r2SCAN+rVV10 run on orthorhombic CdInBr3 (Pnma, No. 62) finished: E_f = -0.9 eV atom⁻¹
r2SCAN run on orthorhombic KTi3Bi3Te (Fmmm, No. 69) finished: E_f = -0.5 eV atom⁻¹
r2SCAN run on orthorhombic P2S (Imm2, No. 44) finished: E_f = -0.1 eV atom⁻¹ [observed: P4S2 (phase not stated): formation enthalpy -104 kJ/mol (298 K)]
r2SCAN run on monoclinic CsLiSO3·2H2O (Cm, No. 8) finished: E_f = -1.5 eV atom⁻¹
r2SCAN+rVV10 run on chalcopyrite-type ZnGeP2 finished: E_f = -0.3 eV atom⁻¹ [observed: formation enthalpy -96.7 kJ/mol, or -0.251 eV/atom]
r2SCAN+rVV10 run on PbPtF8 (R-3), no spin finished: E_f = -1.8 eV atom⁻¹
PBE run on trigonal LiRh2AgBi2 (P-3m1, No. 164) finished: E_f = -0.1 eV atom⁻¹
HSE06 run on ThZnSbP (P3m1) finished: E_f = -0.8 eV atom⁻¹